Computed values

formula & space group & case & functional & remark & result \\
\hline
(101) gamma-CuTi-type TiAg surface & - & 10.8 Å thick layer & rMS-RPBEl & doubtful & density of states within about 0.2 eV of the Fermi level 0.749 states/eV per atom \\
(100) Pd4 Sn1 surface & Fdd2, orthorhombic & 4.8 Å thick layer & HISS & doubtful: the cells may differ in a second way, such as a distortion that only some of them made, so their differences needn't come from the stated change & density of states within about 0.2 eV of the Fermi level 0.420 states/eV per atom \\
Al2 Mo1 Rh3 & P4/mmm, tetragonal & - & r2SCAN & - & density of states within about 0.2 eV of the Fermi level 0.348 states/eV per atom \\
(111) Br6 Rb2 W1 surface & Fm-3m, cubic & 17.9 Å thick layer & MS-PBEl & - & density of states within about 0.2 eV of the Fermi level 1.313 states/eV per atom \\
Fe1 Si1 & - & (110) slab, approx. thickness 14 Å, Ru instead of the outermost Fe & HISS & - & density of states within about 0.2 eV of the Fermi level 0.150 states/eV per atom \\
(110) Ga1 In4 Sc5 surface & P4/mmm, tetragonal & 9.0 Å thick layer & HSEsol & - & density of states within about 0.2 eV of the Fermi level 0.485 states/eV per atom \\
(100) Au3 In4 Sn2 surface & I-4m2, tetragonal & 9.3 Å thick layer & HSEsol & - & density of states within about 0.2 eV of the Fermi level 0.341 states/eV per atom \\
Sc2Ag2Al & Cmmm & (110) surface, 12.6 Å film & r2SCAN & - & density of states within about 0.2 eV of the Fermi level 0.848 states/eV per atom \\
(110) Ni2 Ti3 surface & P4/mmm, tetragonal & 8.4 Å thick layer & HSEsol & - & density of states within about 0.2 eV of the Fermi level 0.483 states/eV per atom \\
(110) Ni1 Sb1 Sn1 surface & Pmn21, orthorhombic & 8.7 Å thick layer & mBEEF & - & density of states within about 0.2 eV of the Fermi level 0.429 states/eV per atom \\
CaAuAl2 & Cmcm & - & PBEsol & - & density of states within about 0.2 eV of the Fermi level 0.307 states/eV per atom; shear modulus (Hill average) 46.52 GPa; Young's modulus (Hill average) 115.9 GPa; Poisson's ratio (Hill average) 0.245; longitudinal speed of sound in a polycrystal 4.736 km/s; transverse speed of sound in a polycrystal 2.751 km/s \\
(100) Ca1 Co2 P2 surface & P4/nmm, tetragonal & 11.5 Å thick layer & BEEF-vdW & - & density of states within about 0.2 eV of the Fermi level 0.639 states/eV per atom \\